harmonic transition-state theory on rev-vdW-DF2 predicts that the SiClI2(a) → SiI2(a) + Cl(a) step on the C49-TiSi2(021) slab terminated by Si (bulk cell with a < c < b) (remark: this method missed its lab check on barriers; an adsorbate has partly split; the barrier may be far too high, as the path may not begin at the reactant's lowest pose) has a log10 of the backward rate constant in s⁻¹ (300 °C, per site at unit coverages) of 1.7.
RPBE//rev-vdW-DF2 gives the reaction Ru(hfac)* + O* → Ru(CF3C(O)CC(CF3)O)* + OH* on Ru(0001) (hfac: hexafluoroacetylacetonate) (remark: the barrier may be far too high, as the path may not begin at the reactant's lowest pose) an activation barrier from the separately adsorbed reactants of 1.34 eV.
HSE06 + transition-state theory with a kT/h prefactor predicts that V_O near the interface of an amorphous Al2O3 layer on bixbyite In2O3(001) (7.3 Å into the bixbyite In2O3 from interface 1, total charge 0, reaction: the O vacancy + H2 → 2 H on its cations) (remark: one path at one site in one model; an end point may not be fully relaxed; may include a change elsewhere in the stack; not checked against measurements) has a log10 of the zero-point-corrected reverse rate per second (at 125 °C) of -4.2 and a log10 of the zero-point-corrected reverse rate per second (at 400 °C) of 3.0.
PW6B95-D3(BJ)//ωB97X-D3(BJ) predicts that the gas-phase reaction Si(CH3)2(N(CH3)2)2 + HOSiH2OSiH2OH → Si(CH3)2(N(CH3)2)(OSiH2OSiH2OH) + HN(CH3)2 (path: proton relay through the neighboring OH; second reactant: a molecular model of a pair of neighbouring silanols; surface modeled: silica) (remark: not checked against measurements; the direct proton transfer may be lower; a far lower saddle may exist) has an activation enthalpy at 298 K (from separated reactants, singlet path) of 63.1 kJ/mol.
LAK on r²SCAN geometries gives a Ga atom (with a share of the trapped electrons; neighbours O at 1.85, 1.86 and 1.95 Å; nearest metal In at 2.62 Å; 1.54 Å from the defect) at an O vacancy (charge 0; the missing O was bonded to 2 In and 1 Ga; nearest metals Ga at 1.5 Å, In at 1.8 Å, In at 2.4 Å, Zn at 3.2 Å and Zn at 3.2 Å) in amorphous InGaZnO4 (cooled at 3 K/ps) (remark: such values missed their lab check; a learned potential made the glass) a quadrupole coupling C_Q of ⁷¹Ga of 20.5 MHz and a field-gradient asymmetry η of 0.76.
r²SCAN+rVV10 gives a surface Co atom (bonded to 7 Si, and to Si of the adsorbate; 0.5 Å below the adsorbate-free surface's top heavy atom; one of 2 alike) beside reacted Si2H6 (split into SiH3 (on Co) and SiH3 (on Co and Si)) on bare CoSi2(111), ending in a Si-Co-Si trilayer (coverage 0.91 per nm²) (remark: other products may be lower) a shortest bond length Co-Si of 2.22 Å, a longest bond length Co-Si of 2.41 Å and a bond length Co-Si (to the adsorbate) of 2.35 Å.
RPBE//rev-vdW-DF2 gives acetylacetonate release SiCl3OC(CH3)(CHC(CH3)(O))* → acac* + SiCl3* on mixed Ni/Si-terminated NiSi(111) (acac: acetylacetonate) (remark: a lower, chelated state may have been missed; only an estimate, as no saddle converged) an activation barrier from the adsorbed reactant of 1.37 eV.
r²SCAN-D4//ωB97X-D3(BJ) gives gaseous GaHEt (name: ethylhydridogallium) (remark: not checked against measurements) a vertical ionization energy of 7.40 eV, an adiabatic ionization energy of 6.43 eV, a vertical electron affinity of 0.56 eV, an adiabatic electron affinity of 0.99 eV and an anion vertical detachment energy of 1.28 eV.